DFT results

Q: What does MACE-MPA-0 (machine-learned potential) give for FeCo (space group Pm3̄m, No. 221) (+3% uniaxial deformation along [111], cell otherwise fixed)?
A: The energy difference ΔE with respect to the unstrained lattice is 12.45 meV/atom and the uniaxial tensile stress (negative in compression) is 11.02 GPa.

Task: estimate the PET-OMat-S (machine-learned potential) result for TiSiGe (space group C2/m, No. 12) (biaxial ε_∥ = +1.2%, (001) plane).
Answer: energy difference ΔE with respect to the unstrained lattice 2.406 meV/atom and mean in-plane stress σ_∥ (positive = tensile) 2.037 GPa

Task: estimate the SevenNet-0+D3(BJ) (machine-learned potential) result for TiZrHf₂O₈ (space group Pm, No. 6) (biaxial ε_∥ = +4.5%, (010) plane).
Answer: energy difference ΔE with respect to the unstrained lattice 36.25 meV/atom and mean in-plane stress σ_∥ (positive = tensile) 10.31 GPa

Task: estimate the SevenNet-l3i5 (machine-learned potential) result for FeRuS₄ (space group P2/m, No. 10) (+1.5% biaxial strain in (010), no Poisson relaxation).
Answer: energy difference ΔE with respect to the unstrained lattice 6.704 meV/atom and mean in-plane stress σ_∥ (positive = tensile) 4.654 GPa

Q: What does PBE give for LaKTe₂ (space group R3̄m, No. 166) (+3% uniaxial deformation along [11̄00], cell otherwise fixed)?
A: The energy difference ΔE with respect to the unstrained lattice is 5.042 meV/atom and the uniaxial tensile stress (negative in compression) is 1.353 GPa.

Task: estimate the PET-OMat-S (machine-learned potential) result for In₂Sc₂YN₅ (space group R3m, No. 160) (+2.4% biaxial strain in (0001), no Poisson relaxation).
Answer: energy difference ΔE with respect to the unstrained lattice 18.51 meV/atom and mean in-plane stress σ_∥ (positive = tensile) 9.257 GPa

Q: What does MACE-MPA-0 (machine-learned potential) give for InBN₂ (space group Cm, No. 8) (+3% uniaxial deformation along [010])?
A: The energy difference ΔE with respect to the unstrained lattice is 13.13 meV/atom and the uniaxial tensile stress (negative in compression) is 11.66 GPa.

Q: What does PET-OMAD-S (machine-learned potential) give for B3 beryllium selenide (+1% uniaxial deformation along [110])?
A: The energy difference ΔE with respect to the unstrained lattice is 0.623 meV/atom and the uniaxial tensile stress (negative in compression) is 1.227 GPa.

Q: What does PET-OMat-S (machine-learned potential) give for ordered Sc₀.₈Ga₀.₂N (space group C2/m, No. 12) (biaxial ε_∥ = -2%, (100) plane)?
A: The energy difference ΔE with respect to the unstrained lattice is 11.80 meV/atom and the mean in-plane stress σ_∥ (positive = tensile) is -8.746 GPa.

Q: What does LDA give for Mg3SeTe2 (space group P3m1) (+1% biaxial strain in the (0001) plane, other dimensions held)?
A: The energy difference ΔE with respect to the unstrained lattice is 1.822 meV/atom and the mean in-plane stress σ_∥ (positive = tensile) is 0.924 GPa.

Task: estimate the PBE result for strontium tin oxide (space group P4/mbm, No. 127) (biaxial ε_∥ = -2.25%, (001) plane) (remark: doubtful).
Answer: energy difference ΔE with respect to the unstrained lattice 11.62 meV/atom

Task: estimate the PBEsol result for sodium indate (space group R3̄m, No. 166) (+1% uniaxial deformation along [112̄0]).
Answer: energy difference ΔE with respect to the unstrained lattice 0.651 meV/atom and uniaxial tensile stress (negative in compression) 1.839 GPa

Task: estimate the PET-OMat-S (machine-learned potential) result for NbTa₂N₃ (space group Pmc2₁, No. 26) (+1.5% biaxial strain in (100), no Poisson relaxation).
Answer: energy difference ΔE with respect to the unstrained lattice 11.19 meV/atom and mean in-plane stress σ_∥ (positive = tensile) 9.984 GPa

Q: What does PET-OMat-S (machine-learned potential) give for Ti₂ZrHfSi₈ (space group C222, No. 21) (+3.6% [100]/[001] shear strain)?
A: The energy difference ΔE with respect to the unstrained lattice is 5.477 meV/atom and the shearing stress is 3.138 GPa.

Task: estimate the MACE-MPA-0 (machine-learned potential) result for NiAs-type SnPt (-3% uniaxial deformation along [112̄0], cell otherwise fixed).
Answer: energy difference ΔE with respect to the unstrained lattice 9.479 meV/atom and uniaxial tensile stress (negative in compression) -4.905 GPa

Task: estimate the PET-OMat-S (machine-learned potential) result for ordered SnS₁.₅Se₀.₅ (space group Ima2, No. 46) (biaxial ε_∥ = -0.5%, (001) plane).
Answer: energy difference ΔE with respect to the unstrained lattice 0.335 meV/atom and mean in-plane stress σ_∥ (positive = tensile) -0.421 GPa

Task: estimate the MACE-MPA-0 (machine-learned potential) result for Al₂Sc₃YN₆ (space group C2, No. 5) (biaxial ε_∥ = +2%, (001) plane).
Answer: energy difference ΔE with respect to the unstrained lattice 12.14 meV/atom and mean in-plane stress σ_∥ (positive = tensile) 8.404 GPa

Task: estimate the PET-OMat-S (machine-learned potential) result for hexagonal Na3Sb (space group P63/mmc) (+3% uniaxial strain along [1-100], other dimensions held).
Answer: energy difference ΔE with respect to the unstrained lattice 2.864 meV/atom and uniaxial tensile stress (negative in compression) 0.960 GPa

Task: estimate the PBEsol result for tungstia (space group Pm3̄m, No. 221) (biaxial ε_∥ = +1%, (001) plane).
Answer: energy difference ΔE with respect to the unstrained lattice 5.520 meV/atom and mean in-plane stress σ_∥ (positive = tensile) 6.450 GPa

Q: What does PBE give for cubic barium metatitanate (space group Pm3̄m, No. 221) (+1% uniaxial deformation along [001])?
A: The energy difference ΔE with respect to the unstrained lattice is 0.844 meV/atom and the uniaxial tensile stress (negative in compression) is 2.116 GPa.

Q: What does PBEsol give for ZnCdMgO₃ (space group P3m1, No. 156) (biaxial ε_∥ = -1%, (112̄0) plane)?
A: The energy difference ΔE with respect to the unstrained lattice is 2.001 meV/atom and the mean in-plane stress σ_∥ (positive = tensile) is -2.833 GPa.

Task: estimate the SevenNet-l3i5 (machine-learned potential) result for a 2D sheet of CuMg₃Cl₈ (both in-plane lattice constants changed by +1.6%).
Answer: energy difference ΔE with respect to the unstrained lattice 2.628 meV/atom and avg. in-plane σ_2D (tension > 0) 0.665 N/m

Q: What does PET-OMat-S (machine-learned potential) give for In₂Ni₃PBr (space group R3m, No. 160) (biaxial ε_∥ = -2%, (0001) plane)?
A: The energy difference ΔE with respect to the unstrained lattice is 5.622 meV/atom and the mean in-plane stress σ_∥ (positive = tensile) is -2.745 GPa.

Q: What does PET-MAD-S 1.6 (machine-learned potential) give for silver plumbite (space group C2/c, No. 15) (-2% uniaxial deformation along [100])?
A: The energy difference ΔE with respect to the unstrained lattice is 0.853 meV/atom and the uniaxial tensile stress (negative in compression) is -0.753 GPa.

Q: What does PET-OMat-S (machine-learned potential) give for vanadium(IV) oxide (space group Pmc2₁, No. 26) (biaxial ε_∥ = +1.5%, (001) plane) (remark: not the ground state)?
A: The energy difference ΔE with respect to the unstrained lattice is 4.232 meV/atom and the mean in-plane stress σ_∥ (positive = tensile) is 3.872 GPa.

Q: What does PBE give for AlIn₃P₂As₂ (space group Pmm2, No. 25) (+3% biaxial strain in (001), no Poisson relaxation)?
A: The energy difference ΔE with respect to the unstrained lattice is 18.16 meV/atom and the mean in-plane stress σ_∥ (positive = tensile) is 3.455 GPa.

Q: What does LDA give for AlGa₃P₂As₂ (space group Pm, No. 6) (biaxial ε_∥ = +0.8%, (001) plane)?
A: The energy difference ΔE with respect to the unstrained lattice is 1.444 meV/atom and the mean in-plane stress σ_∥ (positive = tensile) is 1.376 GPa.

Task: estimate the PBE result for Ag₃CsO₂ (space group P3̄m1, No. 164) (+1.6% biaxial strain in (0001), no Poisson relaxation).
Answer: energy difference ΔE with respect to the unstrained lattice 1.506 meV/atom and mean in-plane stress σ_∥ (positive = tensile) 0.578 GPa

Task: estimate the GFN1-xTB (tight binding) result for hcp iridium (biaxial ε_∥ = -1.5%, (112̄0) plane).
Answer: energy difference ΔE with respect to the unstrained lattice 7.990 meV/atom and mean in-plane stress σ_∥ (positive = tensile) -6.068 GPa

Q: What does PBEsol give for Si2GeO6 (space group C2) (+2.25% biaxial strain in the (001) plane, other dimensions held)?
A: The energy difference ΔE with respect to the unstrained lattice is 2.794 meV/atom and the mean in-plane stress σ_∥ (positive = tensile) is 1.729 GPa.

Task: estimate the PET-MAD-S 1.6 (machine-learned potential) result for dilead trioxide (space group P2₁/c, No. 14) (+2.4% uniaxial deformation along [100]).
Answer: energy difference ΔE with respect to the unstrained lattice 3.124 meV/atom and uniaxial tensile stress (negative in compression) 2.654 GPa

Task: estimate the r2SCAN result for GaScO₃ (space group R32, No. 155) (biaxial ε_∥ = +2.4%, (0001) plane).
Answer: energy difference ΔE with respect to the unstrained lattice 15.00 meV/atom and mean in-plane stress σ_∥ (positive = tensile) 9.187 GPa